Crystal	Symmetry	Theory	Result
Pd₃As₂Se₂(0001) surface	P3̄m1, No. 164	DFT (r2SCAN)	surface energy 0.14 J/m2
TlGeCl₇	P3̄, No. 147	vdW-DF-cx	calculated band-gap energy 2.52 eV
BaLa₃Ga₆	Amm2, No. 38	DFT (r2SCAN)	cell volume per atom 27.2 Å^3/atom
NaSrSb	P4/nmm, No. 129	DFT (r2SCAN)	formation energy -1.01 eV/atom
Si host + 1 Ge + 1 P − 3 Si (q = −2, config. 274314)	-	PBEsol	E_rel (start = 0) -0.28 eV
Rb₂PdCd₆	C2/m, No. 12	DFT (r2SCAN)	ρ_calc 4.95 g/cc; E_hull (compound itself excluded from the hull) 61 meV/atom; cohesive energy 1.45 eV/atom; N(EF) 0.39 per eV per atom
Al2O3: α-Al2O3 with 1 O and 1 H added, in charge state −1, structure 6d7784	-	DFT (r2SCAN)	E_rel (start = 0) -0.35 eV
GdRu₃Si₂	P6/mmm, No. 191	DFT (r2SCAN)	net magnetic moment μ 1.00 μB per atom